Computed values

Task: estimate the r²SCAN+D3(BJ) result for Sb2SnTeSe4 (space group P1) (remark: doubtful).
Answer: harmonic mean of the directional hole effective masses 0.632 m0

Q: What does DFT (PBEsol) give for the magnesium zinc tungsten oxide MgZnW$_{2}$O$_{8}$ (space group P2)?
A: The harmonic mean of the directional hole effective masses is 2.271 m0 and the E$_{mix}$ (ref. ZnWO$_{4}$ and MgWO$_{4}$, both P2/c) is -0.556 meV per atom.

Q: What does rVV10 give for a free-standing 2D crystal of In$_{2}$SiS$_{3}$ (space group P-1) (1-layer)?
A: The harmonic mean of the directional hole effective masses is 1.698 m0.

Q: What does r2SCAN meta-GGA give for the cadmium tin oxide Cd$_{2}$SnO$_{4}$ (space group C2/m)?
A: The harmonic mean of the directional hole effective masses is 1.537 m0.

Q: What does DFT (PBEsol) give for the potassium lithium arsenide KLi$_{2}$As (space group R-3m)?
A: The harmonic mean of the directional hole effective masses is 0.306 m0, the G$_{H}$ is 15.76 GPa, the Young's modulus (Voigt–Reuss–Hill average) is 37.76 GPa, the single-crystal elastic constant C11 is 77.39 GPa and the single-crystal elastic constant C12 is 10.86 GPa.

Q: What does r2SCAN meta-GGA give for a sheet of NiC4N2H8O4 (space group C2/m) (2 layers)?
A: The harmonic mean of the directional hole effective masses is 1.027 m0 and the highest spin magnetic moment among all atomic sites is 1.674 μB.

Q: What does r2SCAN meta-GGA give for RbK3C4O4 (space group No. 38) (remark: doubtful)?
A: The harmonic mean of the directional hole effective masses is 2.589 m0.

Q: What does r2SCAN meta-GGA give for Ag$_{4}$SiGeS$_{6}$ (space group Cm)?
A: The harmonic mean of the directional hole effective masses is 1.000 m0, the 50th-percentile optical transition energy is 5.543 eV and the E$_{mix}$ (ref. Ag$_{2}$GeS$_{3}$ and Ag$_{2}$SiS$_{3}$, both Cmc21) is -0.071 meV per atom.

Q: What does TASK give for Ga$_{2}$SiGeO$_{6}$ (space group P31m) (remark: doubtful)?
A: The harmonic mean of the directional hole effective masses is 1.040 m0.

Task: estimate the HSE06 hybrid DFT result for CdHg$_{2}$SeTe$_{2}$ (space group C2).
Answer: harmonic mean of the directional hole effective masses 1.235 m0

Q: What does r2SCAN meta-GGA give for the radium iodide RaI$_{4}$ (space group P-1) (remark: doubtful)?
A: The harmonic mean of the directional hole effective masses is 1.310 m0.

Q: What does r²SCAN+D3(BJ) give for a sheet of La2GeI2 (space group R-3m) (1 layer) (remark: doubtful)?
A: The harmonic mean of the directional hole effective masses is 0.433 m0.

Q: What does AK13 give for the potassium lithium telluride KLiTe (space group P4/nmm) (remark: doubtful)?
A: The harmonic mean of the directional hole effective masses is 1.253 m0.

Task: estimate the r2SCAN meta-GGA result for Ga$_{6}$In$_{2}$As$_{7}$Sb (space group Cm).
Answer: harmonic mean of the directional hole effective masses 0.090 m0

Q: What does HSE06 hybrid DFT give for MgS (space group Cm)?
A: The harmonic mean of the directional hole effective masses is 0.738 m0.

Q: What does r2SCAN meta-GGA give for Bi$_{2}$O$_{2}$BrI (space group P4mm)?
A: The harmonic mean of the directional hole effective masses is 0.684 m0.